{"compound": "gaseous AlMe2(O2CH)", "system": "name: (formato)dimethylaluminium", "method": "G0W0@ωB97X-D3(BJ)//ωB97X-D3(BJ)", "remark": "not checked against measurements", "E_B of occupied level 8 (numbered from the HOMO, degenerate levels grouped) [eV]": 18.0, "E_B of occupied level 9 (numbered from the HOMO, degenerate levels grouped) [eV]": 21.3, "E_B of occupied level 10 (numbered from the HOMO, degenerate levels grouped) [eV]": 21.9, "E_B of occupied level 11 (numbered from the HOMO, degenerate levels grouped) [eV]": 31.4, "E_B of occupied level 12 (numbered from the HOMO, degenerate levels grouped) [eV]": 34.7}
{"compound": "gaseous Te(OiPr)2", "system": "name: diisopropoxotellurium", "method": "G0W0@ωB97X-D3(BJ)//ωB97X-D3(BJ)", "remark": "not checked against measurements", "E_B of occupied level 8 (numbered from the HOMO, degenerate levels grouped) [eV]": 14.9, "E_B of occupied level 9 (numbered from the HOMO, degenerate levels grouped) [eV]": 15.6, "E_B of occupied level 10 (numbered from the HOMO, degenerate levels grouped) [eV]": 16.6, "E_B of occupied level 11 (numbered from the HOMO, degenerate levels grouped) [eV]": 18.8, "E_B of occupied level 12 (numbered from the HOMO, degenerate levels grouped) [eV]": 19.2, "E_B of occupied level 13 (numbered from the HOMO, degenerate levels grouped) [eV]": 20.2}
{"compound": "gaseous GaMe2(OEt)", "system": "name: ethoxodimethylgallium", "method": "G0W0@ωB97X-D3(BJ)//ωB97X-D3(BJ)", "remark": "not checked against measurements", "E_B of occupied level 8 (numbered from the HOMO, degenerate levels grouped) [eV]": 15.4, "E_B of occupied level 9 (numbered from the HOMO, degenerate levels grouped) [eV]": 16.2, "E_B of occupied level 10 (numbered from the HOMO, degenerate levels grouped) [eV]": 19.9, "E_B of occupied level 11 (numbered from the HOMO, degenerate levels grouped) [eV]": 22.0, "E_B of occupied level 12 (numbered from the HOMO, degenerate levels grouped) [eV]": 22.2, "E_B of occupied level 13 (numbered from the HOMO, degenerate levels grouped) [eV]": 23.6}
{"compound": "gaseous GaH(OH)2", "system": "name: hydridodihydroxogallium", "method": "G0W0@ωB97X-D3(BJ)//ωB97X-D3(BJ)", "remark": "not checked against measurements", "E_B of occupied level 8 (numbered from the HOMO, degenerate levels grouped) [eV]": 26.6, "E_B of occupied level 9 (numbered from the HOMO, degenerate levels grouped) [eV]": 27.0, "E_B of occupied level 10 (numbered from the HOMO, degenerate levels grouped) [eV]": 30.7}
{"compound": "gaseous GeMeF3", "system": "name: trifluoro(methyl)germane", "method": "G0W0@ωB97X-D3(BJ)//ωB97X-D3(BJ)", "remark": "not checked against measurements", "E_B of occupied level 8 (numbered from the HOMO, degenerate levels grouped) [eV]": 24.4, "E_B of occupied level 9 (numbered from the HOMO, degenerate levels grouped) [eV]": 36.9}
{"compound": "gaseous MgEt(NH2)", "system": "name: amido(ethyl)magnesium", "method": "G0W0@ωB97X-D3(BJ)//ωB97X-D3(BJ)", "remark": "not checked against measurements", "E_B of occupied level 8 (numbered from the HOMO, degenerate levels grouped) [eV]": 15.1, "E_B of occupied level 9 (numbered from the HOMO, degenerate levels grouped) [eV]": 19.5, "E_B of occupied level 10 (numbered from the HOMO, degenerate levels grouped) [eV]": 23.4, "E_B of occupied level 11 (numbered from the HOMO, degenerate levels grouped) [eV]": 24.9}
{"compound": "gaseous TeMe(OSiMe3)", "system": "name: methyl(trimethylsiloxo)tellurium", "method": "G0W0@ωB97X-D3(BJ)//ωB97X-D3(BJ)", "remark": "not checked against measurements", "E_B of occupied level 8 (numbered from the HOMO, degenerate levels grouped) [eV]": 13.9, "E_B of occupied level 9 (numbered from the HOMO, degenerate levels grouped) [eV]": 14.4, "E_B of occupied level 10 (numbered from the HOMO, degenerate levels grouped) [eV]": 14.8, "E_B of occupied level 11 (numbered from the HOMO, degenerate levels grouped) [eV]": 15.9, "E_B of occupied level 12 (numbered from the HOMO, degenerate levels grouped) [eV]": 19.0, "E_B of occupied level 13 (numbered from the HOMO, degenerate levels grouped) [eV]": 22.0}
{"compound": "gaseous GaMeCl2", "system": "name: dichloro(methyl)gallium", "method": "G0W0@ωB97X-D3(BJ)//ωB97X-D3(BJ)", "remark": "not checked against measurements", "E_B of occupied level 8 (numbered from the HOMO, degenerate levels grouped) [eV]": 23.0, "E_B of occupied level 9 (numbered from the HOMO, degenerate levels grouped) [eV]": 24.4, "E_B of occupied level 10 (numbered from the HOMO, degenerate levels grouped) [eV]": 25.1, "E_B of occupied level 11 (numbered from the HOMO, degenerate levels grouped) [eV]": 27.5, "E_B of occupied level 12 (numbered from the HOMO, degenerate levels grouped) [eV]": 27.5}